Calculated properties

detailed balance with unit sticking on r2SCAN+rVV10//rev-vdW-DF2 run on cyclo[C(CH3)CH2CH2CH2CH] adsorbed on Al-terminated D023-ZrAl3(110) (remark: the same calculation in rev-vdW-DF2 missed its lab check on binding energies) finished: log10 of the desorption rate constant in s⁻¹ at 200 °C = 9.2, log10 of the desorption rate constant in s⁻¹ at 300 °C = 10.7, log10 of the desorption rate constant in s⁻¹ at 400 °C = 11.8
PBEsol on HSE06 geometries run on ordered Hf0.5Zr0.5O2 [Pc, No. 7], substitutional aluminum impurity at the hafnium site neighboring a substitutional nitrogen impurity at the oxygen site, polar orthorhombic phase, Hf and Zr in alternate (001) planes, charge -1, spin 1/2, on the O site with 2 Hf and 1 Zr at a mean 2.11 Å, about C1 symmetry, nucleus: O with 2 Hf at 2.02 to 2.16 Å and 1 Zr at 2.16 Å, 2.69 Å from the atom with the most spin (remark: this charge is never the stable one) finished: a_iso(¹⁷O) = -12.8 MHz, axial component of the ¹⁷O hyperfine tensor, (A∥ − A_iso)/2 = -9.32 MHz, CQ(¹⁷O) = 1.34 MHz, spin density integrated over the atom's Voronoi cell = 0.059 electrons
DFT-PBEsol run on Ti diffusion along the coincidence interface of Mo(001) with TiN(001), domain-matched at 8:9 surface unit cells, 45° twist, TiN carrying strains of -0.7% and -0.7% (remark: the same calculation in r2SCAN missed its lab check; an idealized interface) finished: Em of the substitutional Ti–Mo vacancy pair along [010] = 1.80 eV, Em of the substitutional Ti–Mo vacancy pair along [-100] = 1.80 eV, migration energy of the Ti interstitial or interstitialcy along [010] = 2.09 eV, migration energy of the Ti interstitial or interstitialcy along [-100] = 2.09 eV
r2SCAN ΔSCF run on amorphous In-Ga oxide (In:Ga = 2:1), O atom (neighbours Ga at 1.96 Å (which has 5 O), In at 2.11 Å (5 O), In at 2.19 Å (5 O); 2.8 Å from the defect) at an O vacancy holding one H (charge +1; as H on metal; the missing O was bonded to 2 In and 1 Ga; nearest metals Ga at 1.9 Å, In at 2.1 Å, In at 2.4 Å, Ga at 3.0 Å and In at 3.1 Å) (remark: not checked against measurements; a learned potential made the glass; without the cell's charged background, about 0.2 eV higher per unit of positive charge) finished: O 1s binding energy relative to the average for oxygen in the defect-free film = -0.31 eV
DFT-HSE06 run on rutile SnO2, substitutional gold impurity at the tin site, charge 0, spin 1/2, about C2h symmetry, nucleus: O with 2 Sn at 2.01 to 2.02 Å and 1 Au at 2.20 Å, 2.2 Å from the atom with the most spin, mean of 2 alike finished: PAW-sphere p spin population of the atom = 0.183 electrons
optB88-vdW//rev-vdW-DF2 run on CCCHCHCC* → CCHCHCC* + C* on Ir(100) (remark: the same calculation in rev-vdW-DF2 missed its lab check) finished: activation energy (Ea) relative to the adsorbed reactant state = 1.33 eV
PBEsol on HSE06 geometries run on beta-Ga2O3 [C2/m, No. 12], substitutional calcium impurity at the gallium site neighboring a substitutional indium impurity at the gallium site, charge +1, spin 1, on the Ga site with 6 O at a mean 2.00 Å and the Ga site with 6 O at a mean 2.00 Å, about C1 symmetry, nucleus: In with 6 O at 2.07 to 2.22 Å, part of the defect, 3.76 Å from the atom with the most spin finished: CQ(¹¹⁵In) = 123 MHz, spin density integrated over the atom's Voronoi cell = 0.000 electrons
ωB97M-V//ωB97X-D3(BJ) run on gas-phase dissociative electron attachment e⁻ + Ga(NH2)(NHtBu)2 → Ga(NH2)(NHtBu)⁻ + NHtBu (remark: not checked against measurements) finished: 0 K thermochemical threshold energy = 1.99 eV